Computed values

At the B3LYP-D4/C-PCM level, the first transition state in the aqueous cleavage of the Si-O bond of SiF2-O in the ring SiF2O(SiH2O)4 (a cluster model of SiO2) by water (3 further explicit waters, in pure water, associative path; at this point: Si-O forms) shows a d(Si–O) for the bond to the leaving group of 1.613 Å, an unsigned wavenumber of the imaginary mode of 136 cm⁻¹, a length of the forming Si–O bond of 2.200 Å and an angle θ between the incipient bond and the bond to the leaving group (LG) of 81 deg.